DFT results

tetragonal (P42/nmc) Hf0.5Zr0.5O2 with Be on 3.12% of the cation sites and compensating vacancies on 1.56% of the O sites (clamped to the polar phase's (001) plane at -2% biaxial strain, in its own lowest orientation, one quasi-random Zr16Hf15BeO63 cell) was studied in r2SCAN+rVV10, where its Bader charge of Be (average) equals 1.76 e, its Bader charge of Hf (average) equals 2.73 e, its Bader charge of Zr (average) equals 2.69 e and its Bader charge of O (average) equals -1.36 e. Within r2SCAN+rVV10, tetragonal (P42/nmc) HfO2 with Be on 3.12% of the cation sites and compensating vacancies on 1.56% of the O sites (stress-free, one quasi-random Hf31BeO63 cell) (remark: the tetragonal cell is distorted, and is tetragonal only on average) is found to have a Bader charge of Be (average) of 1.77 e, a Bader charge of Hf (average) of 2.73 e and a Bader charge of O (average) of -1.37 e. P21/c ZrO₂ with 3.12% of the cations replaced by Be, charge-balanced by O vacancies at 1.56% site concentration (epitaxial constraint: polar phase (001), biaxial strain 0%, orientation of lowest energy for this phase, 1 SQS, Zr₃₁BeO₆₃) was studied in r2SCAN+rVV10, where its Bader charge of Be (average) equals 1.76 e, its Bader charge of Zr (average) equals 2.68 e and its Bader charge of O (average) equals -1.35 e.